Simulation summary

crystal & system & method & remark & E$_{segr}$ vs the same defect in bulk MoSi$_2$ (<0 = bound) [eV] \\
\hline
diffusion of the Si self-interstitial along the coincidence interface of tetragonal MoSi2(110) with β-Si3N4(0001) & commensurate 3:1 interface supercell, rotated 29.9°, Si$_3$N$_4$ strained 3.1%/2.8% & PBEsol & the same calculation in r2SCAN missed its lab check; an idealized interface & -6.12 \\
diffusion of the Mo vacancy along the (103)[010] symmetric tilt grain boundary in C11b MoSi2 & - & r2SCAN & not checked against measurements & -0.97 \\
diffusion of the Si self-interstitial along the coincidence interface of tetragonal MoSi2(110) with Si-terminated 3C-SiC(111) & commensurate 4:9 interface supercell, rotated 0.1°, SiC strained -2%/-2.3% & PBEsol & the same calculation in r2SCAN missed its lab check; an idealized interface & -3.11 \\
diffusion of the Si vacancy along the coincidence interface of tetragonal MoSi2(110) with N-terminated wurtzite AlN(000-1) & commensurate 4:9 interface supercell, rotated 0.1°, AlN strained -2.8%/-3.1% & PBEsol & the same calculation in r2SCAN missed its lab check; an idealized interface & -1.18 \\
diffusion of the Si self-interstitial along the coincidence interface of tetragonal MoSi2(110) with Ru(0001) & surface cell ratio 7:19, misorientation 4.2°, Ru strain ε1 = 1.6%, ε2 = 1.3% & RPBE & the same calculation in r2SCAN missed its lab check; an idealized interface; metastable, as the host can rebuild around the defect; the defect probably lies lower away from the interface & -3.24 \\
diffusion of the Mo self-interstitial along the coincidence interface of tetragonal MoSi2(110) with Ti(0001) & matched at 4:9 surface cells, rotated by 0.1°, Ti strained by 2.8% and 2.5% & RPBE & the same calculation in r2SCAN missed its lab check; an idealized interface; metastable, as the host can rebuild around the defect & -5.04 \\
diffusion of the Mo self-interstitial along the coincidence interface of tetragonal MoSi2(110) with two sheets of graphene & 4:13 surface unit cell match, twist angle 13.9°, graphene strain 2.1% and 1.8% & RPBE+D4 & the same calculation in r2SCAN missed its lab check; an idealized interface; its dispersion energy is unsure & -6.84 \\